Simulation summary

r2SCAN+U gives V2OBr2 in Fddd, orthorhombic a volume of 18.8 Å³ per atom.
r2SCAN+rVV10 gives Li2(HF)2(HF2)2·H2O in C2, monoclinic a volume of 10.0 Å³ per atom.
r2SCAN+rVV10 predicts that Sn2PbRa2S5 in Pc, monoclinic has a mass that the first step gives off as S of 6.1 %.
r²SCAN predicts that PbTlRbO2 in P2_1/c, monoclinic has a magnetic moment of 0.00 μB per atom.
r2SCAN+rVV10 gives MoWSi4N8 in P-6m2, hexagonal a bulk modulus of 133 GPa.
r²SCAN predicts that ZnCu2K2O4 in I4/mmm, tetragonal has a volume of 16.5 Å³ per atom.
GGA-PBE predicts that BeLi2Br4 in I-42m, tetragonal has a formation energy of -1.34 eV per atom.
r2SCAN+U gives Fe4Bi3BaO12 in Pm, monoclinic a volume of 13.7 Å³ per atom.
HSE predicts that paralaurionite (PbOHCl) has a calculated least direct gap of 3.78 eV.
GGA-PBE predicts that CrK3O4 in I-42m, tetragonal has a formation energy of -1.83 eV per atom.
GGA-PBE gives CrCs2Te2 in Ibam, orthorhombic a largest atomic moment of 3.58 μB, a magnetisation of 0.21 T, a size of the spin polarisation at Fermi level of 100 % and a lead of parallel spins over the best other order of 3 meV per magnetic atom.
r2SCAN+rVV10 predicts that Cu3FeCsAs2 in P-3m1, trigonal (remark: the magnetic order is undecided) has a magnetic moment of 0.42 μB per atom.
r2SCAN+U+rVV10 gives Mn2Cl5 in P2_1, monoclinic a largest atomic moment of 4.42 μB, a magnetisation of 0.00 T and a lead of parallel spins over the best other order of -7 meV per magnetic atom.
r2SCAN+rVV10 gives ReLi2Cl6 in C2/m, monoclinic a volume of 21.7 Å³ per atom.
r2SCAN+rVV10 gives RbLiSiP2 in P21/c a calculated band gap of 1.84 eV.
r²SCAN gives V3C in I-4 a volume of 10.7 Å³ per atom.
r2SCAN+rVV10 gives (C3H7ON)(CH4ON2)3 in P-1, triclinic a formation energy of -0.49 eV per atom.
r2SCAN+rVV10 gives Cu4NaS4 in P-3m1, trigonal a density of 4.37 g/cm³, an energy above competing phases of 71 meV/atom, a cohesive energy of 3.74 eV/atom and a states at Fermi level of 0.96 per eV per atom.
r²SCAN predicts that HBO2 in P2_12_12_1, orthorhombic has a calculated band gap of 7.67 eV.
r²SCAN gives YLaS3 in Fddd, orthorhombic a formation energy of -2.37 eV per atom.
GGA-PBE predicts that CrSeI in F-43m, cubic has a density of 5.08 g/cm³, an energy above competing phases of 17 meV/atom and a cohesive energy of 3.15 eV/atom.
GGA-PBE predicts that Mg2SnTe4 in I-4 has a density of 4.46 g/cm³, an energy above competing phases of 57 meV/atom and a cohesive energy of 2.79 eV/atom.
r²SCAN predicts that Ag3Gd in Pm-3m, cubic has a largest atomic moment of 7.20 μB, a magnetisation of 0.00 T, a size of the spin polarisation at Fermi level of 0.0 % and a lead of parallel spins over the best other order of -5.8 meV per magnetic atom.
r2SCAN+U predicts that Cr2ZnF12 in R-3, rhombohedral (remark: the magnetic order is undecided) has a largest atomic moment of 0.85 μB, a magnetisation of 0.12 T and a lead of parallel spins over the best other order of 0.0 meV per magnetic atom.